Calculated properties

crystal, symmetry, system, method, remark, result
Cu4Al, I4/m, -, rev-vdW-DF2, doubtful: it includes the strain energy of another functional's geometry, formation energy -0.15 eV/atom
MgLa3AlS7, P63, "Sb substituting for S (site 3 of 3), 1 in 14", rev-vdW-DF2, "doubtful: the moment doesn't fit the electron count, so bands are partly filled on this k-mesh", net spin moment of the cell 0.504 μB; largest spin moment on one atom 0.121 μB
CuCdAlS3, Cm, -, BEEF-vdW, doubtful, hole mass (harmonic mean over directions) 1.158 m_e
NiSi2, Fm-3m, -, SCAN, -, density of states within about 0.4 eV of the Fermi level 0.267 states/eV per atom